First-principles data

Task: estimate the LC-ωPBE-D3(BJ)/SMD//B3LYP-D4 result for the reaction H2O2 + [Al(OH)3(NH2)]⁻ → NH3 + [Al(OH)3(OOH)]⁻ in aqueous solution (undissociated molecules at 1 mol/L in pure water, no explicit solvent) (remark: checked against only a few measurements).
Answer: Gibbs energy of reaction at 25 °C -67.3 kJ/mol

Task: estimate the LC-ωPBE-D3(BJ)/SMD//B3LYP-D4 result for H2O2(aq) + Al(OH)2(NHAl(OH)2(H2O))(H2O)(aq) → Al(OH)2(OOH)(H2O)(aq) + Al(OH)2(NH2)(H2O)(aq) (undissociated molecules at 1 mol/L in pure water, no explicit solvent) (remark: checked against only a few measurements).
Answer: Gibbs energy of reaction at 25 °C -13.4 kJ/mol

Q: What does r2SCAN-D4/SMD//B3LYP-D4 give for H2O2 + SiH(SiH3)(OSiH3)2 → H2O + Si(OH)(SiH3)(OSiH3)2 (in water) (undissociated molecules at 1 mol/L in pure water, no explicit solvent) (remark: checked against only a few measurements)?
A: The Gibbs energy of reaction at 25 °C is -446.8 kJ/mol.

Task: estimate the r2SCAN-D4/SMD//B3LYP-D4 result for the aqueous reaction HF + SiF(OH)2(SiH3) → SiF2(OH)2 + SiH4 (undissociated molecules at 1 mol/L in pure water, no explicit solvent) (remark: checked against only a few measurements; the continuum hydrates HF too weakly).
Answer: Gibbs energy of reaction at 25 °C -155.6 kJ/mol

Q: What does DLPNO-CCSD(T)/CBS//B3LYP-D4 plus ωB97M-V/SMD solvation give for the aqueous reaction SiH(OH)(CH3)(SiH3) + HF → SiF(OH)(CH3)(SiH3) + H2 (undissociated molecules at 1 mol/L in pure water, no explicit solvent) (remark: checked against only a few measurements; the continuum hydrates HF too weakly)?
A: The Gibbs energy of reaction at 25 °C is -119.6 kJ/mol.

Q: What does r2SCAN-D4/SMD//B3LYP-D4 give for the transformation of Si(OH)3(OB(OH)2) into B(OH)2(NH2) and Si(OH)4 by reaction with NH3 under aqueous conditions (undissociated molecules at 1 mol/L in pure water, no explicit solvent) (remark: checked against only a few measurements)?
A: The Gibbs energy of reaction at 25 °C is 18.5 kJ/mol.

Q: What does DLPNO-CCSD(T)/CBS//B3LYP-D4 plus ωB97M-V/SMD solvation give for the aqueous reaction HBr + InCl2(AsH2)(H2O) → AsH3 + InBrCl2(H2O) (undissociated molecules at 1 mol/L in pure water, no explicit solvent) (remark: checked against only a few measurements)?
A: The Gibbs energy of reaction at 25 °C is -45.9 kJ/mol.

Task: estimate the LC-ωPBE-D3(BJ)/SMD//B3LYP-D4 result for Si(OH)(CH3)(SiH3)2 + HF → SiF(OH)(CH3)(SiH3) + SiH4 (in water) (undissociated molecules at 1 mol/L in pure water, no explicit solvent) (remark: checked against only a few measurements; the continuum hydrates HF too weakly).
Answer: Gibbs energy of reaction at 25 °C -139.0 kJ/mol

Q: What does LC-ωPBE-D3(BJ)/SMD//B3LYP-D4 give for HOCl + Si(OH)3(SiH3) → HCl + Si(OH)3(OSiH3) (in water) (undissociated molecules at 1 mol/L in pure water, no explicit solvent) (remark: checked against only a few measurements)?
A: The Gibbs energy of reaction at 25 °C is -454.7 kJ/mol.

Task: estimate the PBE0-D3(BJ)/SMD//B3LYP-D4 result for H2O + Si(GeH3)2(SiH3)(SiH2OH) → SiH2(OH)2 + SiH(GeH3)2(SiH3) (in water) (undissociated molecules at 1 mol/L in pure water, no explicit solvent) (remark: checked against only a few measurements).
Answer: Gibbs energy of reaction at 25 °C -81.3 kJ/mol

Q: What does ωB97M-V/C-PCM//B3LYP-D4 give for the aqueous reaction H2O2 + Ge(OH)3(OGeF3) → GeF3(OOH) + Ge(OH)4 (undissociated molecules at 1 mol/L in pure water, no explicit solvent) (remark: checked against only a few measurements)?
A: The Gibbs energy of reaction at 25 °C is 25.6 kJ/mol.

Q: What does ωB97M-V/C-PCM//B3LYP-D4 give for the transformation of B(OH)2(NHBH2) plus H3PO4 into BH2(NH2) plus P(O)(OH)2(OB(OH)2) under aqueous conditions (undissociated molecules at 1 mol/L in pure water, no explicit solvent) (remark: checked against only a few measurements)?
A: The Gibbs energy of reaction at 25 °C is -32.9 kJ/mol.

Task: estimate the LC-ωPBE-D3(BJ)/SMD//B3LYP-D4 result for the aqueous reaction HF + Si(OH)3(OIn(OH)2(H2O)) → Si(OH)4 + InF(OH)2(H2O) (undissociated molecules at 1 mol/L in pure water, no explicit solvent) (remark: checked against only a few measurements; the continuum hydrates HF too weakly).
Answer: Gibbs energy of reaction at 25 °C -30.6 kJ/mol

Q: What does r2SCAN-D4/SMD//B3LYP-D4 give for the transformation of SiF2(NHSiH3)2 plus H3PO4 into SiH3(NH2) plus SiF2(NHSiH3)(OP(O)(OH)2) under aqueous conditions (undissociated molecules at 1 mol/L in pure water, no explicit solvent) (remark: checked against only a few measurements)?
A: The Gibbs energy of reaction at 25 °C is -19.9 kJ/mol.

Q: What does DLPNO-CCSD(T)/CBS//B3LYP-D4 plus ωB97M-V/SMD solvation give for the aqueous reaction H2O2 + Te(GeH3)(GeH2OH) → H2O + Te(GeH3)(OGeH2OH) (undissociated molecules at 1 mol/L in pure water, no explicit solvent) (remark: checked against only a few measurements)?
A: The Gibbs energy of reaction at 25 °C is -244.1 kJ/mol.

Task: estimate the ωB97M-V/SMD//B3LYP-D4 result for H2O + Si(OH)3(CH2CH2SiH3) → SiH3(CH2CH3) + Si(OH)4 (in water) (undissociated molecules at 1 mol/L in pure water, no explicit solvent) (remark: checked against only a few measurements).
Answer: Gibbs energy of reaction at 25 °C -108.4 kJ/mol and electronic energy of reaction -95.1 kJ/mol

Task: estimate the LC-ωPBE-D3(BJ)/SMD//B3LYP-D4 result for the aqueous reaction CH3COOH + In(OH)2(OIn(OH)2(H2O))(H2O) → In(OH)2(OC(O)(CH3))(H2O) + In(OH)3(H2O) (undissociated molecules at 1 mol/L in pure water, no explicit solvent) (remark: checked against only a few measurements).
Answer: Gibbs energy of reaction at 25 °C 8.7 kJ/mol

Task: estimate the DLPNO-CCSD(T)/CBS//B3LYP-D4 plus ωB97M-V/SMD solvation result for HCl(aq) + In(OH)2(OInF(OH)(H2O))(H2O)(aq) → InFCl(OH)(H2O)(aq) + In(OH)3(H2O)(aq) (undissociated molecules at 1 mol/L in pure water, no explicit solvent) (remark: checked against only a few measurements).
Answer: Gibbs energy of reaction at 25 °C -50.2 kJ/mol

Q: What does r2SCAN-D4/SMD//B3LYP-D4 give for the aqueous reaction HF + H2F2O2Si2 (SMILES F[Si]1(F)O[SiH2]O1) → SiF3(OSiH2OH) (undissociated molecules at 1 mol/L in pure water, no explicit solvent) (remark: checked against only a few measurements; the continuum hydrates HF too weakly)?
A: The Gibbs energy of reaction at 25 °C is -133.8 kJ/mol.

Task: estimate the ωB97M-V/SMD//B3LYP-D4 result for Si(CH3)(NH2)2(NHSiH3) + HF → SiF(CH3)(NH2)2 + SiH3(NH2) (in water) (undissociated molecules at 1 mol/L in pure water, no explicit solvent) (remark: checked against only a few measurements; the continuum hydrates HF too weakly).
Answer: Gibbs energy of reaction at 25 °C -87.0 kJ/mol and electronic energy of reaction -80.1 kJ/mol

Q: What does PBE0-D3(BJ)/SMD//B3LYP-D4 give for HF + Si(OH)2(OSiH3)(CH2SiH3) → SiH3(OH) + SiF(OH)2(CH2SiH3) (in water) (undissociated molecules at 1 mol/L in pure water, no explicit solvent) (remark: checked against only a few measurements; the continuum hydrates HF too weakly)?
A: The Gibbs energy of reaction at 25 °C is -29.9 kJ/mol.

Task: estimate the ωB97M-V/C-PCM//B3LYP-D4 result for the aqueous reaction H3PO4 + GaCl2(SbH2)(H2O) → P(O)(OH)2(OGaCl2(H2O)) + SbH3 (undissociated molecules at 1 mol/L in pure water, no explicit solvent) (remark: checked against only a few measurements).
Answer: Gibbs energy of reaction at 25 °C -25.6 kJ/mol

Q: What does DLPNO-CCSD(T)/CBS//B3LYP-D4 plus ωB97M-V/SMD solvation give for CH3C(O)OOH + GeHF(GeH3)2 → CH3COOH + GeF(OH)(GeH3)2 (in water) (undissociated molecules at 1 mol/L in pure water, no explicit solvent) (remark: checked against only a few measurements)?
A: The Gibbs energy of reaction at 25 °C is -386.2 kJ/mol.

Task: estimate the DLPNO-CCSD(T)/CBS//B3LYP-D4 plus ωB97M-V/SMD solvation result for SiH2(NH2)(NHSiH3) + H3PO4 → P(O)(OH)2(OSiH2NH2) + SiH3(NH2) (in water) (undissociated molecules at 1 mol/L in pure water, no explicit solvent) (remark: checked against only a few measurements).
Answer: Gibbs energy of reaction at 25 °C -43.2 kJ/mol